Simulation summary

ωB97M-V//ωB97X-D3(BJ) predicts that the metathesis reaction WCl6(g) + SiH3N(CH3)2(g) → W(N(CH3)2)Cl5(g) + SiH3Cl(g) has a Eckart tunneling factor at the highest transition state (100 °C) of 1, a Eckart tunneling factor at the highest transition state (200 °C) of 1, a Eckart tunneling factor at the highest transition state (300 °C) of 1 and a Eckart tunneling factor at the highest transition state (400 °C) of 1.
PBEsol gives the V_Rh defect in fcc rhodium (in the lowest form on its migration path) (remark: this method missed its lab check) an isotropic principal value of the elastic dipole (positive if it expands the crystal) of -8.9 eV.
r2SCAN+rVV10 gives an F atom (bonded to 2 Hf of the surface) of reacted XeF2 (split into Xe (with no bond to the surface) and 2 × F (on Hf)) on amorphous HfO2 with 6.7 OH per nm² (coverage 0.84 per nm²) (remark: one small patch, and a learned potential made the glass; other products may be lower) a shortest bond length F-Hf (to the surface) of 2.13 Å, a longest bond length F-Hf (to the surface) of 2.28 Å and a height above the adsorbate-free surface's top heavy atom of -2.5 Å.
scalar-relativistic LDA predicts that an isolated pair of neutral V and Sr atoms (lowest electronic state found, relative to the separate atoms) (remark: not checked against measurements) has an interaction energy (2 Å apart) of 0.228 eV, an interaction energy (2.2 Å apart) of -0.689 eV, an interaction energy (2.4 Å apart) of -1.076 eV and an interaction energy (2.6 Å apart) of -1.175 eV.
r2SCAN+rVV10 predicts that a regular Si-O bond near the interface of nitrided SiO2 on 4H-SiC(11-20) (0.7 Å into the amorphous SiO2 from interface 1, total charge 0, reaction: Si-O + HF → Si-F + H-O) (remark: one path at one site in one model; an end point may not be fully relaxed; not checked against measurements) has an energy of the initial state relative to the neutral site alone and HF in the gas of -0.26 eV, an energy of the transition state relative to the neutral site alone and HF in the gas of 0.85 eV and an energy of the final state relative to the neutral site alone and HF in the gas of 0.68 eV.
RPBE-D3//r2SCAN+rVV10 gives AlEt3 adsorbed on amorphous SiO2 with 4.1 OH per nm² (coverage 0.69 per nm², reacted: split into AlC4H10 (on O) and C2H5 (on Si), 1 Al-C bond opened) (remark: the same calculation in r2SCAN+rVV10 missed its lab check; one small patch, and a learned potential made the glass; counts from the monomer, though the vapour can be largely dimers; the surface is metastable, as it has a lower form; other products may be lower) a reactive adsorption energy from the gas (negative if exothermic) of -1.65 eV.
r2SCAN+rVV10 predicts that one Sc atom on a free-standing trigonal-prismatic (1H) WS2 monolayer missing one S atom from its upper face (where it lands from above) has a Bader charge of Sc of 1.43 e, a Hirshfeld moment of Sc of 0.33 μB, a net spin moment of 1 μB, a shortest Sc-W distance of 2.74 Å and a shortest Sc-S distance of 2.76 Å.
PBEsol on r2SCAN+rVV10 geometries gives the Ruddlesden-Popper phase Sr4Ti3O10 with 1 Hf substituted for Ti in a cell of 2 formula units (stress-free, space group C2/m, the ideal Ruddlesden-Popper cell's axes a ≤ b) (remark: this method missed its lab check) an optical permittivity along a of 5.45, an optical permittivity along b of 5.45 and an optical permittivity along c of 5.28.
transition-state theory on r2SCAN+rVV10 gives the reaction N-H* + MoO2Cl2 → N-MoO2Cl* + HCl at a full inhibitor layer of 1,2,4-triazole (bound by triazole + NH2* → C2H2N3* + NH3; 3.4 per nm²) on a-Si3N4 with an areal density of 4.3 per nm² for NH2 and 4.3 per nm² for NH (1.16 nm² cell, gas at 10 Pa) (remark: not checked against measurements; its edge-sharing tetrahedra may be unusually reactive; one patch of a glass that a learned potential made; other bonds change too; the slab has a lower form; with estimated vibrations) a log10 of the net rate per site in s⁻¹, ignoring competing reactions (250 °C) of -4.8, a log10 of the net rate per site in s⁻¹, ignoring competing reactions (400 °C) of -3.9 and a log10 of the net rate per site in s⁻¹, ignoring competing reactions (550 °C) of -3.2.
LAK + Boltzmann transport with a constant mean free path gives orthorhombic La2Ni2Zn (Immm) (r2SCAN structure, axes a < b < c) (remark: not checked against measurements) a transverse orbital magnetoresistance Δρ/ρ (averaged over three axes, with field times mean free path at 100 T nm) of 2.2 %, a transverse orbital magnetoresistance Δρ/ρ (averaged over three axes, with field times mean free path at 1000 T nm) of 61 %, a longitudinal orbital magnetoresistance Δρ/ρ (averaged over three axes, with field times mean free path at 100 T nm) of 0.83 % and a longitudinal orbital magnetoresistance Δρ/ρ (averaged over three axes, with field times mean free path at 1000 T nm) of 21 %.
r2SCAN predicts that the F_C defect in beta-silicon carbide (charge +1, F relaxed off the site) (remark: its structure depends on the supercell's size) has a distance from F to Si (the 2 nearest Si among the neighbors of F and of its starting site) of 1.79 Å, a stretching force constant between F and Si (the 2 nearest Si among the neighbors of F and of its starting site) of 2.8 eV/Å², a distance from F to Si (the 3rd to 4th nearest Si among the neighbors of F and of its starting site) of 2.57 Å and a stretching force constant between F and Si (the 3rd to 4th nearest Si among the neighbors of F and of its starting site) of 2.3 eV/Å².
r2SCAN+rVV10 with HSE06 band edges predicts that the P_Te defect in zinc-blende ZnTe (in the growth that favours it most, with chemical potentials relative to the elements of -0.38 eV for P and -0.89 eV for Te) (remark: not checked against measurements) has a formation energy with Fermi level at valence band top (charge +1) of 1.71 eV, a formation energy with Fermi level at valence band top (charge -1) of 1.10 eV and a formation energy with Fermi level in mid gap of -0.07 eV.
transition-state theory with Eckart tunneling on ωB97M-V//ωB97X-D3(BJ) predicts that the abstraction RhCl(CO)2(g) + SiCl3(g) → Rh(CO)2(g) + SiCl4(g) (remark: not checked against measurements; in ωB97M-V at 300 °C it's limited by collisions, so only an upper bound; part of the path wasn't followed, so the barrier may be higher; overstated, as the saddle lies below the reactants) has a log10 of the reaction probability per collision (100 °C, high-pressure limit) of 0.0, a log10 of the reaction probability per collision (200 °C, high-pressure limit) of 0.0, a log10 of the reaction probability per collision (300 °C, high-pressure limit) of 0.0 and a log10 of the reaction probability per collision (400 °C, high-pressure limit) of 0.0.
HSE06 predicts that an O vacancy with added S near the interface of amorphous Al2O3 on amorphous InGaZnO4 (6.4 Å into the amorphous InGaZnO4 from interface 1) (remark: one site in one model; its depth differs with its charge; this method missed its lab check) has an isotropic O-17 hyperfine coupling of the atom with the most spin (charge state +1) of -160.5 MHz.
RPBE ΔSCF on r2SCAN+rVV10 geometries gives a Ga atom (in C4H10Ga; bonded to 2 C, and to 4 Mo of the surface) of reacted GaEt3 (split into C4H10Ga (on Mo) and C2H5 (on Mo)) on pristine Mo(110) (coverage 0.89 per nm²) (remark: not checked against measurements; other products may be lower) a core-level Ga 2p3/2 binding-energy shift (relative to Ga bonded to 3 C in gaseous GaEt3, after adding the adsorbate-free surface's work function) of -2.15 eV.
rev-vdW-DF2//r2SCAN+rVV10 predicts that the reaction Ga(Me2amd)2* + F* → Ga vacancy + GaF(Me2amd)2(g) (Me2amd = N,N'-dimethylacetamidinate) at a top Ga atom (originally bonded to 5 F) on GaF3(01-12) at its fivefold site (2.01 nm² cell) (remark: not checked against measurements; a state may be metastable) has a desorption energy of the etch product of 4.01 eV.
LC-ωPBE-D3(BJ)/SMD//B3LYP-D4 gives F⁻-induced Si-O bond rupture with NH4⁺ present in the Si(OH)F2-OSiH3 cluster model of SiO2 in aqueous media (3 further explicit waters, etchant at 1 mol/L, its parts already together, associative path) (remark: this method missed its lab check) a Gibbs energy barrier at 25 °C (largest rise from the reactants or any minimum reached first) of 54.2 kJ/mol and a log10 of the Eyring rate per bond in s⁻¹ (25 °C, 1 mol/L of preassociated etchant) of 3.3.
HSE06 gives the N_O defect in wurtzite zinc oxide (P63mc) (in its lowest form at each charge) (remark: not checked against measurements) a transition level above valence band (0/-1) of 1.42 eV, a pressure coefficient of the transition level's height above the valence band (0/-1) of -2 meV/GPa and a pressure coefficient of the transition level's depth below the conduction band (0/-1) of 18 meV/GPa. In the lab, ZnO (P63mc) shows a defect level above the valence band of 180 meV, or 0.18 eV (for N, acceptor, photoluminescence).
rev-vdW-DF2 gives adsorbed CoH(PF3)4 on Si-terminated CoSi2(111) (remark: this method missed its lab check) an adsorption energy (negative if bound) of -0.55 eV and a formation energy (against Co(s), HF(g), PH3(g) and H2(g)) of -8.25 eV.
r2SCAN predicts that a Zn atom (bonded to 5 O at 1.88 to 2.47 Å) in a-InGaZnO4 (cooling rate 3 K/ps) (defect-free, quenched sample 3) (remark: such values missed their lab check; a learned potential made the glass) has a quadrupole coupling C_Q of ⁶⁷Zn of -26.9 MHz and a field-gradient asymmetry η of 0.32.
optB88-vdW//r2SCAN+rVV10 predicts that the reaction F* + aniline → NHPh* + HF on F-terminated amorphous Al2O3 (7.2 F nm⁻²) (1.11 nm² cell) (remark: not checked against measurements; one patch of a glass that a learned potential made; the slab has a lower form) has a reaction energy (from the separated reactants to the adsorbed products) of 0.17 eV, a reaction energy (from the separated reactants to the separated products) of 0.57 eV and a desorption energy of the gaseous product of 0.40 eV.
r2SCAN gives an In atom (with a share of the trapped electrons; neighbours O at 2.12, 2.14, 2.25 and 2.32 Å; nearest metal Zn at 2.62 Å; 3.66 Å from the defect) at interstitial H (charge -1; as a hydroxyl; nearest metals Zn at 2.4 Å, In at 2.6 Å, Zn at 2.6 Å, In at 2.7 Å and Zn at 2.9 Å) in amorphous mixed oxide of indium, gallium and zinc in the atomic proportions 5:1:3 (remark: such values missed their lab check, which had only other elements; a learned potential made the glass; it may ionize in a larger cell; metals trap two of the electrons, and in HSE06 such forms are almost never as stable as charge +1; includes a lasting rearrangement of the glass) a quadrupole coupling C_Q of ¹¹⁵In of -330 MHz and a field-gradient asymmetry η of 0.29.
RPBE//rev-vdW-DF2 predicts that Co(CO)3 on the mixed aluminum/cobalt-terminated CoAl (110) surface (remark: the same calculation in rev-vdW-DF2 missed its lab check) has a formation energy (against Co(s), CH4(g), H2O(g) and H2(g)) of 4.53 eV.
optB88-vdW predicts that pyrrole adsorbed on bare C54-TiSi2(001) (coverage 0.64 per nm², intact) (remark: the thin slab distorts; the surface is metastable, as it has a lower form) has a shortest bond from adsorbate N to surface Ti of 2.25 Å.
r2SCAN gives a Ga atom (bonded to 5 O; to 4 O without the defect; 3.98 Å from the defect) at interstitial H (charge -1; as H on metal; nearest metals Ga at 1.6 Å, Ga at 2.5 Å, In at 2.7 Å, Ga at 2.9 Å and Ga at 3.4 Å) in amorphous mixed oxide of indium, gallium and zinc in the atomic proportions 1:4:1 (remark: such values missed their lab check; a learned potential made the glass; usually not the lowest form at this charge) a quadrupole coupling C_Q of ⁷¹Ga of -19.8 MHz and a field-gradient asymmetry η of 0.48.
RPBE on rescaled rev-vdW-DF2 geometries gives a single Ru-for-Ti substitution 1.3 Å under the Al-terminated (110) face of γ-phase TiAl (indices of the four-atom cell) (remark: the same calculation in rev-vdW-DF2 missed its lab check on pure metals) a substitution energy (Ru taken from solid Ru, Ti returned to solid Ti) of -0.47 eV and a segregation energy (from the like site 4.2 Å deep, negative if this site is favored) of -0.45 eV.
PBEsol at r2SCAN's lattice gives Ge on Si's site next to interstitial H in diamond cubic Si (Fd-3m) (charge -1, C3v symmetry, local vibrational mode: the 2nd highest of 2, a bend or wag of H across its bond to Si, 2-fold degenerate) a harmonic wavenumber (64-site cell, one k-point) of 747 cm-1.
r2SCAN-D4//ωB97X-D3(BJ) gives the formation of IrH(NH2)Cl(CO)2 from IrCl(CO)2 and NH3 by gas-phase oxidative addition (remark: the same calculation in ωB97M-V missed its lab check on activation energies) an activation enthalpy at 298 K (from separated reactants, singlet path) of -2.8 kJ/mol.
RPBE gives a single Ru adatom on one layer of pseudomorphic Co on Cu(111) (remark: the same calculation in r2SCAN+rVV10 missed its lab check on metal adatoms; the added element's arrangement is assumed) an adsorption energy from the free atom (negative if bound) of -4.707 eV.
CCSD(T)//ωB97X-D3(BJ) gives the gas-phase dissociative ionization e⁻ + CF3C≡CF → CF3⁺ + C2F + 2 e⁻ (parent molecule: tetrafluoropropyne) a thermochemical threshold energy at 0 K of 14.44 eV.
scalar-relativistic r2SCAN predicts that the isolated neutral Sr–Xe diatomic system (lowest electronic state found, the interaction energy over the bare nuclei's repulsion) (remark: not checked against measurements) has a screening function (2.4 Å apart) of 0.000266, a screening function (2.6 Å apart) of 0.000160, a screening function (2.8 Å apart) of 9.82e-05, a screening function (3 Å apart) of 6.28e-05, a screening function (3.25 Å apart) of 3.82e-05 and a screening function (3.5 Å apart) of 2.45e-05.
r2SCAN on r2SCAN+rVV10 geometries gives an F atom (in F5Mo; bonded to Mo, and to Ru of the surface; F-Mo 1.98 Å, F-surface Ru 2.17 Å; one of 2 alike) of the adsorbed product of the step MoF6 → MoF5* + F* on bare Ru(0001) (coverage 0.99 per nm²) (remark: the product may have lower forms) a Bader charge of F (ground state) of -0.64 e, a Bader charge of F (with the core hole, counting its charge) of -0.02 e and an adsorbate's gain of Bader electrons with the core hole (which overstates the charge transfer) of 0.63.